First-principles data

Within HSE06 ΔSCF on r²SCAN+rVV10 geometries, an N atom (bonded to 2 C and Si, and to Si of the surface; N-C 1.49 to 1.51 Å, N-Si 2.13 Å, N-surface Si 1.81 Å) of intact adsorbed SiH2(NEt2)2 on clean β-Si3N4(0001) surface (coverage 0.67 per nm²) (remark: its lab check passed, but had no case like this; the surface is metastable, as it has a lower form; partly dissociated, with a bond stretched by over 18%; at best metastable, as a reacted form is lower) is found to have a N 1s BE (vs. E_vac of the adsorbate-free surface, one-point calibration to experiment) of 404.73 eV and a N 1s core-level shift with respect to the substrate line of 2.08 eV.
An N atom (bonded to 2 N, and to Zr of the surface) of intact adsorbed benzotriazole on clean (-111)-oriented monoclinic ZrO2 surface (coverage 0.75 per nm²) was studied in PBEsol ΔSCF on r²SCAN+rVV10 geometries (remark: its lab check passed, but had no case like this; less sure, as electrons probably drifted into a level that the hole pulls down), where its N 1s BE (vs. E_vac of the adsorbate-free surface, one-point calibration to experiment) equals 406.87 eV.
A surface N atom (bonded to 3 Al, and to Ta of the adsorbate; 0.1 Å above the adsorbate-free surface's top heavy atom) beside reacted TaCl5 (split into Cl4Ta (on Al and N) and Cl (on Al)) on bare AlN(10-10) surface (coverage 1.08 per nm²) was studied in r²SCAN ΔSCF on r²SCAN+rVV10 geometries (remark: its lab check passed, but had no case like this; other products may be lower), where its N 1s BE (vs. E_vac of the adsorbate-free surface, one-point calibration to experiment) equals 401.59 eV, its N 1s core-level shift with respect to the substrate line equals 0.49 eV, its N 1s CLS in the initial-state approximation, relative to the substrate peak equals 0.78 eV and its final-state component of the N 1s CLS (referenced to the substrate line) equals -0.29 eV.
Within HSE06 ΔSCF on r²SCAN+rVV10 geometries, a surface N atom (bonded to 3 Ga, and to Al of the adsorbate; 0.1 Å above the adsorbate-free surface's top heavy atom) beside intact adsorbed AlEt3 on bare GaN(10-10) surface (coverage 1.01 per nm²) (remark: its lab check passed, but had no case like this; at best metastable, as a reacted form is lower) is found to have a N 1s BE (vs. E_vac of the adsorbate-free surface, one-point calibration to experiment) of 402.05 eV and a N 1s core-level shift with respect to the substrate line of 0.26 eV.
An N atom (in C9H24N3Zr; bonded to 2 C and Zr; N-C 1.45 to 1.46 Å, N-Zr 2.07 Å) of the adsorbed product of the step O-H* + Zr(NEtMe)4 → O-Zr(NEtMe)3* + HNEtMe on amorphous Ta2O5 with 4.7 OH groups/nm² (coverage 0.79 per nm²) was studied in HSE06 ΔSCF on r²SCAN+rVV10 geometries (remark: its lab check passed, but had no case like this; one small patch, and a learned potential made the glass; the surface is metastable, as it has a lower form; the product may have lower forms), where its N 1s BE (vs. E_vac of the adsorbate-free surface, one-point calibration to experiment) equals 402.02 eV.
An added N atom (bonded to 1 O at 1.50 Å, 2 Al at 1.88 to 1.94 Å and 1 Zn at 2.19 Å; 2.1 Å into the amorphous Al2O3 from the interface) at an O vacancy with 2 N in place of 2 O beside it (charge +2; 1.2 Å into the amorphous Al2O3 from the interface) in a stack of a-Al2O3-coated a-InGaZn4O7 was studied in r²SCAN ΔSCF on HSE06 geometries (remark: atoms' shifts narrowly missed their lab check; one small model of the interface; includes a wider rearrangement of the stack), where its core-level N 1s binding energy (on a scale that puts the mean O 1s line of the amorphous Al2O3 at 531 eV, calibrated to one measured line of each element) equals 398.58 eV.
An N atom (in C8H18N2W; bonded to C and W) of the adsorbed product of the step O-H* + O-W(NtBu)2(NMe2)* → (O)2W(NtBu)2* + HNMe2 (earlier: W(NtBu)2(NMe2)2 binds at O-H and loses NMe2 as HNMe2) on amorphous InGaZnO4 with 6.9 OH groups/nm² (coverage 0.86 per nm²) was studied in HSE06 ΔSCF on r²SCAN+rVV10 geometries (remark: its lab check passed, but had no case like this; one small patch, and a learned potential made the glass; the surface is metastable, as it has a lower form; the product may have lower forms), where its N 1s BE (vs. E_vac of the adsorbate-free surface, one-point calibration to experiment) equals 402.14 eV.
Within HSE06 ΔSCF on r²SCAN+rVV10 geometries, an N atom (bonded to 2 C and Ta; one of 3 alike) of intact adsorbed Ta(NtBu)(NEt2)3 on amorphous Al2O3 with 7.2 OH groups/nm² (coverage 0.45 per nm²) (remark: its lab check passed, but had no case like this; one small patch, and a learned potential made the glass; the surface is metastable, as it has a lower form; at best metastable, as a reacted form is lower) is found to have a N 1s BE (vs. E_vac of the adsorbate-free surface, one-point calibration to experiment) of 402.21 eV.
Within r²SCAN ΔSCF on r²SCAN+rVV10 geometries, a surface N atom (bonded to 5 Ti, and to Si of the adsorbate; 0.3 Å above the adsorbate-free surface's top heavy atom) beside intact adsorbed Si(OEt)4 on bare TiN(100) surface (coverage 0.86 per nm²) (remark: its lab check passed, but had no case like this; the hole is probably overscreened in this small cell) is found to have a N 1s BE (vs. EF, one-point calibration to experiment) of 397.22 eV, a N 1s core-level shift with respect to the substrate line of 0.00 eV and a final-state component of the N 1s CLS (referenced to the substrate line) of 0.23 eV.
An N atom (bonded to 2 C and Hf, and to Ga of the surface; N-C 1.47 to 1.48 Å, N-Hf 2.51 Å, N-surface Ga 1.94 Å; one of 2 alike) of intact adsorbed HfCp(NMe2)3 on clean β-Ga2O3(010) surface (coverage 0.73 per nm²) was studied in PBEsol ΔSCF on r²SCAN+rVV10 geometries (remark: its lab check passed, but had no case like this; the surface is metastable, as it has a lower form; partly dissociated, with a bond stretched by over 18%; a bond of the surface opens), where its N 1s BE (vs. E_vac of the adsorbate-free surface, one-point calibration to experiment) equals 404.57 eV.
Within PBEsol ΔSCF on r²SCAN+rVV10 geometries, an N atom (in C5H9N2, which has no bond to the surface; bonded to 3 C; one of 2 alike) of reacted 1,3-dimethylimidazol-2-ylidene (turned into C5H9N2 (with H from the slab, with no bond to the surface)) on amorphous SiO2 terminated with 2.1 OSiMe3 and 2.1 OH per nm² (coverage 0.69 per nm²) (remark: its lab check passed, but had no case like this; one small patch, and a learned potential made the glass; the surface is metastable, as it has a lower form; other products may be lower) is found to have a N 1s BE (vs. E_vac of the adsorbate-free surface, one-point calibration to experiment) of 407.14 eV.
Within PBEsol ΔSCF on HSE06 geometries, an N atom (bonded to 3 Si at 1.80 to 1.81 Å; 3.2 Å from the defect's centre; 1.0 Å into the 4H-SiC from the interface at the C face (000-1) of 4H-SiC) at interstitial H (charge -1; 0.2 Å into the amorphous SiO2 from the interface at the C face (000-1) of 4H-SiC) in a stack of N-incorporated SiO2 on the polar surfaces of 4H-SiC (remark: atoms' shifts narrowly missed their lab check; one small model of the interface; atoms move off their sites) is found to have a N 1s core-electron binding energy (CEBE) from the 4H-SiC VBM, with one-line calibration to experiment of 396.57 eV.
An N atom (bonded to 5 Ta at 2.10 to 2.20 Å; 3.0 Å from the defect's centre; in the electrode's outer plane) at C on O's site (2.1 Å into the amorphous Al2O3 from the electrode's outer plane) in a stack of metal-insulator-metal stack (amorphous Al2O3, TaN(001) electrodes, O excess of 4.8 atoms/nm²) was studied in PBEsol ΔSCF on r²SCAN geometries (remark: atoms' shifts narrowly missed their lab check; one small model of the interface; the stack has a lower, rebuilt form), where its Fermi-level-referenced N 1s binding energy (calibrated with one measured line) equals 397.89 eV, its N 1s core-level shift (CLS) referenced to the mean binding energy within the electrode in the absence of the defect equals -0.53 eV, its initial-state contribution to the N 1s core-level shift relative to the mean line position inside the electrode without the defect equals -0.53 eV and its ΔEB(N 1s), final-state component, with zero at the mean line inside the electrode of the defect-free stack equals 0.00 eV.